Calculated properties

Within r2SCAN with semicore states, an In atom (bonded to 5 O at 2.04 to 2.31 Å) in amorphous InGaZnO4 with a low mass density of 5.24 g cm⁻³ (defect-free quenched configuration #4) (remark: such values missed their lab check, which had only other elements; a learned potential made the glass) is found to have a quadrupole coupling constant C_Q of ¹¹⁵In of -405 MHz.